Simulation summary

crystal  symmetry  case  functional  remark  result
Ga2SeS  -  sheet  r²SCAN  -  hole effective mass (harmonic mean over directions) 3.041 m_0
SrHg₄Ge₃  P4/mmm  -  optB88-vdW  -  enthalpy of formation -0.21 eV per atom
Y₅ScNi₂Zn₄  C2/m  biaxially strained by +2% in the (001) plane  r²SCAN  -  volume 21.2 Å^3/atom
MnFe₃Co₃Pt  P4mm  biaxially strained by -2% in the (001) plane  PBEsol+DMFT  not the ground state  largest persistent d-electron local moment in the paramagnet 3.123 μ_B; maximum equal-time d-shell moment 3.398 μ_B
ordered Sn₁.₅Si₁.₅N₄  C2  +1.5% axial strain along [001] at fixed cross-section  HSE  -  theoretical minimum direct band gap 2.855 eV; E_strained − E_unstrained 2.237 meV atom⁻¹; σ_uniaxial (tensile > 0) 4.183 GPa
alpha-P3N5  C2/c  -  HSE06+BSE  -  lowest direct exciton binding energy 0.633 eV; first bright exciton energy EX 4.743 eV; n(589 nm) with excitonic effects 1.992
C₄H₆N₆O₃  C2/c  at 4 gigapascals  TASK  -  hole effective mass (harmonic mean over directions) 3.436 m_0
In₂BSbAs₂  Imm2  uniaxial strain ∥ [100]: +1%  GGA-PBEsol  -  average DOS within approximately ±0.2 eV of the Fermi level 0.151 states/eV per atom; E_strained − E_unstrained 0.420 meV atom⁻¹; σ_uniaxial (tensile > 0) 0.661 GPa